- cubic TiNiIrGa (space group F-43m, no. 216), 193Ir Mössbauer resonance: r²SCAN ΔE_Q(Ir) 0.15 mm/s, Ir-site V_zz 0.99 ×10²¹ V/m², (V_xx − V_yy)/V_zz at the Ir site 0.00
- tetragonal Mg2Rh2IrZn5 (space group P4/mbm, no. 127), 193Ir Mössbauer resonance: r²SCAN ΔE_Q(Ir) 0.62 mm/s, Ir-site V_zz 4.02 ×10²¹ V/m², (V_xx − V_yy)/V_zz at the Ir site 0.00
- orthorhombic Y2IrZn (space group Amm2, no. 38), 193Ir Mössbauer resonance: r²SCAN ΔE_Q(Ir) 2.51 mm/s, Ir-site V_zz 16.2 ×10²¹ V/m², (V_xx − V_yy)/V_zz at the Ir site 0.15
- monoclinic Cs3RbAu2P2 (space group Pm, no. 6), 197Au Mössbauer resonance: r2SCAN+rVV10 ΔE_Q(Au) -6.42 mm/s, Au-site V_zz -60.5 ×10²¹ V/m², (V_xx − V_yy)/V_zz at the Au site 0.04
- monoclinic Au2Ga2Se3S (space group C2, no. 5), 197Au Mössbauer resonance: r²SCAN ΔE_Q(Au) -4.14 mm/s, Au-site V_zz -38.6 ×10²¹ V/m², (V_xx − V_yy)/V_zz at the Au site 0.26
- orthorhombic UIr (space group Cmcm, no. 63), 193Ir Mössbauer resonance: r²SCAN ΔE_Q(Ir) -3.38 mm/s, Ir-site V_zz -20.1 ×10²¹ V/m², (V_xx − V_yy)/V_zz at the Ir site 0.76
- monoclinic La6Ir2Te3Se (space group C2/m, no. 12), 193Ir Mössbauer resonance: r2SCAN+rVV10 ΔE_Q(Ir) 2.42 mm/s, Ir-site V_zz 15.0 ×10²¹ V/m², (V_xx − V_yy)/V_zz at the Ir site 0.51
- hexagonal YAu2Zn3 (space group P6/mmm, no. 191), 197Au Mössbauer resonance: r²SCAN ΔE_Q(Au) -1.08 mm/s, Au-site V_zz -10.2 ×10²¹ V/m², (V_xx − V_yy)/V_zz at the Au site 0.00
- tetragonal MgIr4Sn6 (space group I-42m, no. 121), 193Ir Mössbauer resonance: r²SCAN ΔE_Q(Ir) 0.66 mm/s, Ir-site V_zz 4.15 ×10²¹ V/m², (V_xx − V_yy)/V_zz at the Ir site 0.43
- orthorhombic Y2RuIrGa4 (space group Amm2, no. 38), 193Ir Mössbauer resonance: r²SCAN ΔE_Q(Ir) 2.61 mm/s, Ir-site V_zz 14.8 ×10²¹ V/m², (V_xx − V_yy)/V_zz at the Ir site 0.97
- orthorhombic BaIr2Zn3 (space group Cmcm, no. 63), 193Ir Mössbauer resonance: r²SCAN ΔE_Q(Ir) -5.91 mm/s, Ir-site V_zz -37.7 ×10²¹ V/m², (V_xx − V_yy)/V_zz at the Ir site 0.33
- tetragonal Cu3Au4Al (space group I4/mmm, no. 139), 197Au Mössbauer resonance: r²SCAN ΔE_Q(Au) -0.66 mm/s, Au-site V_zz -5.99 ×10²¹ V/m², (V_xx − V_yy)/V_zz at the Au site 0.53
- monoclinic Y4AuO7 (space group C2/m, no. 12), 197Au Mössbauer resonance: r²SCAN ΔE_Q(Au) 5.39 mm/s, Au-site V_zz 50.8 ×10²¹ V/m², (V_xx − V_yy)/V_zz at the Au site 0.09
- tetragonal MnNiIr2 (space group I4/mmm, no. 139), 193Ir Mössbauer resonance: r²SCAN ΔE_Q(Ir) 1.25 mm/s, Ir-site V_zz 8.13 ×10²¹ V/m², (V_xx − V_yy)/V_zz at the Ir site 0.00
- monoclinic AgIrF5 (space group C2/c, no. 15), 193Ir Mössbauer resonance: r²SCAN ΔE_Q(Ir) -3.16 mm/s, Ir-site V_zz -20.1 ×10²¹ V/m², (V_xx − V_yy)/V_zz at the Ir site 0.35
- rhombohedral La2Au2Zn15 (space group R-3m, no. 166), 197Au Mössbauer resonance: r²SCAN ΔE_Q(Au) 0.25 mm/s, Au-site V_zz 2.37 ×10²¹ V/m², (V_xx − V_yy)/V_zz at the Au site 0.00
- triclinic CuAu2F8 (space group P-1, no. 2), 197Au Mössbauer resonance: r2SCAN+rVV10 ΔE_Q(Au) -3.14 mm/s, Au-site V_zz -29.6 ×10²¹ V/m², (V_xx − V_yy)/V_zz at the Au site 0.10
- rhombohedral Ba3Au2 (space group R-3, no. 148), 197Au Mössbauer resonance: r²SCAN ΔE_Q(Au) -0.90 mm/s, Au-site V_zz -8.25 ×10²¹ V/m², (V_xx − V_yy)/V_zz at the Au site 0.38
- Ag2AuSbS4 (space group Pmn21), 197Au Mössbauer spectrum: r²SCAN ΔE_Q(Au) -4.37 mm/s, Au-site V_zz -40.7 ×10²¹ V/m², (V_xx − V_yy)/V_zz at the Au site 0.26
- monoclinic TiPd4Au2 (space group C2/m, no. 12), 197Au Mössbauer resonance: r²SCAN ΔE_Q(Au) 0.71 mm/s, Au-site V_zz 6.55 ×10²¹ V/m², (V_xx − V_yy)/V_zz at the Au site 0.34
- orthorhombic ScMgAuSn (space group Pmmm, no. 47), 197Au Mössbauer resonance: r²SCAN ΔE_Q(Au) 0.83 mm/s, Au-site V_zz 7.87 ×10²¹ V/m², (V_xx − V_yy)/V_zz at the Au site 0.05
- orthorhombic Ag4AuIn (space group Cmmm, no. 65), 197Au Mössbauer resonance: r²SCAN ΔE_Q(Au) -0.84 mm/s, Au-site V_zz -7.91 ×10²¹ V/m², (V_xx − V_yy)/V_zz at the Au site 0.06
- Au2ZrGa (space group I4/mmm), 197Au Mössbauer spectrum: r²SCAN ΔE_Q(Au) -0.13 mm/s, Au-site V_zz -1.27 ×10²¹ V/m², (V_xx − V_yy)/V_zz at the Au site 0.00
- Ti3Nb3Au (space group P-1), 197Au Mössbauer spectrum: r²SCAN ΔE_Q(Au) 1.18 mm/s, Au-site V_zz 11.0 ×10²¹ V/m², (V_xx − V_yy)/V_zz at the Au site 0.27
- tetragonal BaRuIrB2 (space group I-4m2, no. 119), 193Ir Mössbauer resonance: r²SCAN ΔE_Q(Ir) 6.42 mm/s, Ir-site V_zz 41.6 ×10²¹ V/m², (V_xx − V_yy)/V_zz at the Ir site 0.00
- hexagonal PdCu2Au3In3 (space group P-62m, no. 189), 197Au Mössbauer resonance: r²SCAN ΔE_Q(Au) -0.17 mm/s
- monoclinic Co3IrSe8 (space group C2/m, no. 12), 193Ir Mössbauer resonance: r2SCAN+rVV10 ΔE_Q(Ir) 0.26 mm/s, Ir-site V_zz 1.54 ×10²¹ V/m², (V_xx − V_yy)/V_zz at the Ir site 0.68
- tetragonal Rh2AuIn (space group P4/mmm, no. 123), 197Au Mössbauer resonance: r²SCAN ΔE_Q(Au) 0.31 mm/s, Au-site V_zz 2.92 ×10²¹ V/m², (V_xx − V_yy)/V_zz at the Au site 0.00
- orthorhombic La2AuN (space group Pnma, no. 62), 197Au Mössbauer resonance: r2SCAN+rVV10 ΔE_Q(Au) -1.34 mm/s, Au-site V_zz -11.4 ×10²¹ V/m², (V_xx − V_yy)/V_zz at the Au site 0.81
- Y5AgAu2 (space group I4/mcm), 197Au Mössbauer spectrum: r²SCAN ΔE_Q(Au) 2.34 mm/s, Au-site V_zz 21.4 ×10²¹ V/m², (V_xx − V_yy)/V_zz at the Au site 0.41
- trigonal Y2AuGa3 (space group P3m1, no. 156), 197Au Mössbauer resonance: r²SCAN ΔE_Q(Au) 2.65 mm/s, Au-site V_zz 25.0 ×10²¹ V/m², (V_xx − V_yy)/V_zz at the Au site 0.00
- orthorhombic AgAu2Zn8 (space group Immm, no. 71), 197Au Mössbauer resonance: r²SCAN ΔE_Q(Au) 0.62 mm/s, Au-site V_zz 5.77 ×10²¹ V/m², (V_xx − V_yy)/V_zz at the Au site 0.23